Calculated properties

compound & space group & theory & result \\
\hline
orthorhombic Ba10Ni5O17 & Immm, No. 71 & DFT-r2SCAN & cell volume per atom 16.0 Å³ per atom \\
tetragonal ZnGa2SiAs4 & I-4, No. 82 & DFT-r2SCAN & formation energy per atom -0.36 eV per atom \\
Ag2HgGeTe4 & P-42c & r2SCAN+rVV10 & rigidity modulus 12 GPa; modulus of elasticity 33 GPa \\
rhombohedral Bi2Sn3Te2S4 & R-3m, No. 166 & r2SCAN+rVV10 & crystallographic density Dx 6.32 g/cm3; energy above the lowest-energy combination of other phases 55 meV/atom; cohesion energy 3.37 eV per atom \\
tetragonal iron aluminate (FeAl2O4) & I41/amd, No. 141 & r2SCAN+U+rVV10 & calculated Eg 2.79 eV \\
orthorhombic La2TiAu4O2 & Cmce, No. 64 & DFT-r2SCAN & net magnetic moment μ 0.00 μ_B/atom \\
tetragonal MnInAs & P4/nmm, No. 129 & DFT-r2SCAN & formation energy per atom -0.21 eV per atom \\
hexagonal ZnMoN2 & P63mc, No. 186 & DFT-r2SCAN & K0 259 GPa \\